| formula | space group | system | theory | result |
|---|---|---|---|---|
| WFeCoSi | F-43m | - | BEEF-vdW | density of states within about 0.2 eV of the Fermi level 0.843 states/eV per atom; mean Fermi velocity 2.669 10⁵ m/s; spin polarisation near the Fermi level 5.74 %; shear modulus (Hill average) 76.56 GPa; Young's modulus (Hill average) 207.9 GPa; elastic constant C11 302.3 GPa |
| V2In | I4/mmm | -3% biaxial strain in the (001) plane, other dimensions held | r2SCAN | density of states within about 0.2 eV of the Fermi level 0.591 states/eV per atom; mean Fermi velocity 4.020 10⁵ m/s; mean in-plane stress, positive in tension -12.62 GPa |